MgCd2HgO4 (magnesium cadmium mercury oxide) (Cmmm) / HSE06 (remark: doubtful) / directionally averaged hole effective mass (harmonic mean) 0.733 mₑ
LiCdAs (lithium cadmium arsenide) (P63mc) / r2SCAN / volume per atom 20.7 Å³/atom
ZnSe (R3m) / N12 / calculated energy gap 1.41 eV; vs measured: ZnSe (cubic, F-43m): band gap 2.6 eV
Mn-Co-Pt compound Mn9Co2Pt (P-3m1) / LDA (remark: doubtful: it includes the strain energy of another functional's geometry) / heat of formation -0.04 eV/atom
W2SnS5Te (Cm) / rVV10 / volume per atom 22.5 Å³/atom
CsAuCdSe2 (Cmme) / MS2 / conduction-band effective mass 0.37 mₑ
copper(II) orthovanadate (P-1) / HSE06 / heat of formation -1.65 eV/atom
wurtzite aluminum phosphide (P63mc), -0.8% biaxial strain in the (0001) plane / r2SCAN / calculated energy gap 2.32 eV; vs measured: unstrained AlP (F-43m): band gap 2.52 eV (0 K, indirect)
germanium disulfide (P3121), -1.5% biaxial strain in the (0001) plane / HSE06 / lowest Γ-point phonon frequency excluding acoustic modes (imaginary reported as negative) 60.77 1/cm
Sc4Sb3Se (Pm-3m) / PBEsol (remark: without LO-TO splitting) / highest optical phonon frequency at Γ 245 1/cm
VMnFeSn (F-43m), on the lattice of TaMnFeSn / PET-OMat-S (machine-learned potential) / lowest Γ-point phonon frequency excluding acoustic modes (imaginary reported as negative) 109.5 1/cm
Hf3NbCN3 (Pmmm) / PBEsol / lowest Γ-point phonon frequency excluding acoustic modes (imaginary reported as negative) 108.1 1/cm
Hf2VTiN4 (hafnium vanadium titanium nitride) (Pmm2) / HSE06 (remark: doubtful: it includes the strain energy of another functional's geometry) / heat of formation -1.70 eV/atom
GaAlInB2N5 (Cm), -1.6% biaxial strain in the (001) plane / DD-r2SCANH / calculated energy gap 3.69 eV
BaSrPb2O6 (barium strontium lead oxide) (I-42m) / HSE06 / largest normal-mode wavenumber at the simulation cell's Brillouin-zone center 663.1 1/cm
Ca6S5Se (C2/m) / PBEsol / volume per atom 22.8 Å³/atom